{"formula": "orthorhombic Sc3P(0 1 0)", "sg": "#62", "case": "12.4 Å slab", "xc": "PET-OMat-S (machine-learned potential)", "γ_surf [J m⁻²]": 1.24}
{"formula": "MnCo3Al2", "sg": "P4/mmm", "case": "(101) surface, 8.0 Å film", "xc": "PBEsol", "γ_surf [J m⁻²]": 2.98}
{"formula": "RaAg2SnS4", "sg": "I222", "case": "(010) surface, 14.5 Å film", "xc": "PET-MAD-S 1.6 (machine-learned potential)", "γ_surf [J m⁻²]": 0.30}
{"formula": "Cs2PdBi2", "sg": "Cmcm", "case": "(010) surface, 7.6 Å film", "xc": "r2SCAN+D3(BJ)", "γ_surf [J m⁻²]": 0.23}
{"formula": "monoclinic HfTiGe4(1 1 0)", "sg": "#12", "case": "11.8 Å slab", "xc": "LDA", "remark": "doubtful: it includes the strain energy of another functional's geometry", "γ_surf [J m⁻²]": 1.46}
{"formula": "tetragonal Y5RhAu4(1 0 1)", "sg": "#123", "case": "10.3 Å slab", "xc": "PBEsol", "γ_surf [J m⁻²]": 1.40}
{"formula": "Nb5Cr4Fe", "sg": "P4/mmm", "case": "(110) surface, 8.6 Å film", "xc": "HSE03", "remark": "doubtful: it includes the strain energy of another functional's geometry", "γ_surf [J m⁻²]": 1.95}
{"formula": "Y6AlSb2", "sg": "P-62m", "case": "(10-10) surface, 21.2 Å film", "xc": "r2SCAN", "γ_surf [J m⁻²]": 0.88}